Computed values

SnPt2S6 (P-31m), +2% biaxial strain in the (0001) plane
functional: PBE+D3(BJ)
harmonic average of the effective mass of holes over crystal directions: 0.654 m_0
strain energy per atom: 8.798 meV/atom
average in-plane stress (tensile positive): 3.489 GPa

ordered Sn0.2Ge0.8Te (Cm)
functional: AM05
harmonic average of the effective mass of holes over crystal directions: 0.194 m_0

CoNiF4 (Cmmm)
functional: mBJ
remark: doubtful
harmonic average of the effective mass of holes over crystal directions: 6.512 m_0

HfTi3O8 (Pm), +1% biaxial strain in the (001) plane
functional: SCAN
harmonic average of the effective mass of holes over crystal directions: 3.008 m_0